Simulation summary

Tersoff (force field) gives 33R-SiC (R3m) (+1% uniaxial strain along [1-100]) an energy relative to the unstrained structure of 1.445 meV atom⁻¹ and a σ (uniaxial, tension positive) of 4.465 GPa.

DFT-PBEsol gives tetragonal Zn3MgTe4 (I-42m) ([110] axis strained uniaxially by +1.6%) an energy relative to the unstrained structure of 1.173 meV atom⁻¹ and a σ (uniaxial, tension positive) of 0.838 GPa.

PET-OMat-S (machine-learned potential) gives rhombohedral SnGeTe2 (R-3m) ([11-20] axis strained uniaxially by +1%) an energy relative to the unstrained structure of 0.402 meV atom⁻¹ and a σ (uniaxial, tension positive) of 0.448 GPa.

DFT-PBEsol gives cubic tungsten trisulfide (Pm-3m) ((111) in-plane biaxial strain of -2.4%) (remark: doubtful) an energy relative to the unstrained structure of 10.36 meV atom⁻¹.

PBE+D3(BJ) predicts that trigonal tellurium (P3121) ((0001) in-plane biaxial strain of +1.5%) has an energy relative to the unstrained structure of 1.687 meV atom⁻¹ and a mean in-plane normal stress in the tension-positive convention of 0.566 GPa.

DFT-PBE predicts that orthorhombic Sn3HfO8 (Pmmm) (sheared by +2.25% between the [100] and [001] axes) has an energy relative to the unstrained structure of 1.736 meV atom⁻¹ and a shear stress of 1.948 GPa.

SevenNet-l3i5 (machine-learned potential) gives hexagonal MoBaS3 (P63/mmc) (+1.6% biaxial strain parallel to (11-20), zero out-of-plane strain) an energy relative to the unstrained structure of 3.891 meV atom⁻¹ and a mean in-plane normal stress in the tension-positive convention of 1.600 GPa.

PET-OMat-S+D3(BJ) (machine-learned potential) predicts that Ga2PAs (P3m1) (+0.8% uniaxial strain along [0001]) has an energy relative to the unstrained structure of 0.671 meV atom⁻¹ and a σ (uniaxial, tension positive) of 1.220 GPa.

MACE-MPA-0 (machine-learned potential) gives Cd2InGa3O8 (R-3m) (+2.4% biaxial strain in the (0001) plane, other dimensions held) an energy relative to the unstrained structure of 13.20 meV atom⁻¹ and a mean in-plane normal stress in the tension-positive convention of 6.717 GPa.

DFT (LDA) gives 1T-HfSe2 (P-3m1) (-0.5% uniaxial strain along [11-20]) an energy relative to the unstrained structure of 0.248 meV atom⁻¹ and a σ (uniaxial, tension positive) of -0.609 GPa.

SevenNet-0 (machine-learned potential) gives orthorhombic GeSi3O8 (Cmmm) ((001) in-plane biaxial strain of +1.6%) an energy relative to the unstrained structure of 5.710 meV atom⁻¹ and a mean in-plane normal stress in the tension-positive convention of 6.500 GPa.

rigid-ion Morse (force field) predicts that Ba2SnTiO6 (P4/mmm) (+1.5% biaxial strain in the (110) plane) has an energy relative to the unstrained structure of 4.430 meV atom⁻¹ and a mean in-plane normal stress in the tension-positive convention of 3.441 GPa.

PET-OMat-S (machine-learned potential) predicts that trigonal Cu3Li3PAs (P3m1) ([1-100] axis strained uniaxially by -1%) has an energy relative to the unstrained structure of -0.201 meV atom⁻¹ and a σ (uniaxial, tension positive) of -1.445 GPa.

MACE-MPA-0 (machine-learned potential) gives alpha-chromia ((10-10) in-plane biaxial strain of -2%) an energy relative to the unstrained structure of 8.848 meV atom⁻¹ and a mean in-plane normal stress in the tension-positive convention of -7.064 GPa.

revPBE gives a sheet of MoWS4 (uniaxial Δa/a_0 = +1.6%, with a the shortest lattice vector) an energy relative to the unstrained structure of 2.680 meV atom⁻¹ and a uniaxial membrane stress (negative in compression) of 1.900 N/m.

EAM (force field) gives TaW7 (C2/m) (-2.25% biaxial strain in the (001) plane) an energy relative to the unstrained structure of 27.94 meV atom⁻¹ and a mean in-plane normal stress in the tension-positive convention of -12.63 GPa.

Tersoff (force field) predicts that orthorhombic Ge5Si (Imm2) (+1.5% biaxial strain parallel to (001), zero out-of-plane strain) has an energy relative to the unstrained structure of 5.671 meV atom⁻¹ and a mean in-plane normal stress in the tension-positive convention of 2.645 GPa.

SevenNet-0 (machine-learned potential) predicts that rhombohedral Ga5As3Sb2 (R3m) ((0001) in-plane biaxial strain of -0.5%) has an energy relative to the unstrained structure of 0.328 meV atom⁻¹ and a mean in-plane normal stress in the tension-positive convention of -0.412 GPa.

rigid-ion Morse (force field) predicts that rhombohedral AlZnScO4 (R3m) (-3% biaxial strain parallel to (0001), zero out-of-plane strain) has an energy relative to the unstrained structure of 30.20 meV atom⁻¹ and a mean in-plane normal stress in the tension-positive convention of -16.38 GPa.

DFT-r2SCAN predicts that tetragonal strontium stannate ((100) in-plane biaxial strain of +1.5%) has an energy relative to the unstrained structure of 5.279 meV atom⁻¹ and a mean in-plane normal stress in the tension-positive convention of 4.422 GPa.

MACE-MPA-0 (machine-learned potential) predicts that tetragonal Cs2ClBr (P4/mmm) ((001) in-plane biaxial strain of +1.5%) has an energy relative to the unstrained structure of 1.874 meV atom⁻¹ and a mean in-plane normal stress in the tension-positive convention of 0.491 GPa.

PET-OMat-S (machine-learned potential) gives a sheet of In5GaTe2Se4 (-3% biaxial strain in its plane) an energy relative to the unstrained structure of 13.31 meV atom⁻¹ and an avg. in-plane σ_2D (tension > 0) of -2.019 N/m.

SevenNet-0 (machine-learned potential) predicts that rock-salt lead telluride (Fm-3m) ((001) in-plane biaxial strain of +1%) has an energy relative to the unstrained structure of 2.235 meV atom⁻¹ and a mean in-plane normal stress in the tension-positive convention of 0.989 GPa.

DFT-PBE gives orthorhombic Sn3GeO8 (Immm) ([010] axis strained uniaxially by -1.5%) an energy relative to the unstrained structure of 2.737 meV atom⁻¹ and a σ (uniaxial, tension positive) of -4.713 GPa.

MACE-MPA-0 (machine-learned potential) gives tetragonal CuAl (P4/mmm) (+2.25% biaxial strain parallel to (001), zero out-of-plane strain) an energy relative to the unstrained structure of 10.06 meV atom⁻¹ and a mean in-plane normal stress in the tension-positive convention of 5.004 GPa.

PET-MAD-S 1.6 (machine-learned potential) predicts that a sheet of Ge2PbC3 (biaxially strained in plane by +2.4%) has an energy relative to the unstrained structure of 15.65 meV atom⁻¹ and an avg. in-plane σ_2D (tension > 0) of 7.653 N/m.

DFT-PBE gives defect chalcopyrite cadmium indium selenide (+3.6% biaxial strain parallel to (100), zero out-of-plane strain) an energy relative to the unstrained structure of 10.88 meV atom⁻¹ and a mean in-plane normal stress in the tension-positive convention of 1.718 GPa.

PET-OMat-S (machine-learned potential) predicts that Au5Sn (R32) (-4.5% uniaxial strain along [1-100], other dimensions held) has an energy relative to the unstrained structure of 17.96 meV atom⁻¹ and a σ (uniaxial, tension positive) of -7.438 GPa.

MACE-MPA-0 (machine-learned potential) gives rhombohedral Al2GaInO6 (R3) (-3.6% biaxial strain parallel to (0001), zero out-of-plane strain) an energy relative to the unstrained structure of 46.37 meV atom⁻¹ and a mean in-plane normal stress in the tension-positive convention of -22.59 GPa.

PET-OMAD-S (machine-learned potential) predicts that hexagonal CaFCl (P63/mmc) ([1-100] axis strained uniaxially by -0.75%) has an energy relative to the unstrained structure of 0.147 meV atom⁻¹ and a σ (uniaxial, tension positive) of -0.410 GPa.

DFT-PBE predicts that tetragonal Al2Ga4P3Sb3 (P-4m2) ([110] axis strained uniaxially by -2.4%) has an energy relative to the unstrained structure of 3.156 meV atom⁻¹ and a σ (uniaxial, tension positive) of -1.590 GPa.

r2SCAN+rVV10 gives AlSb (F-43m) (+1.6% uniaxial strain along [110], other dimensions held) an energy relative to the unstrained structure of 2.392 meV atom⁻¹ and a σ (uniaxial, tension positive) of 1.631 GPa.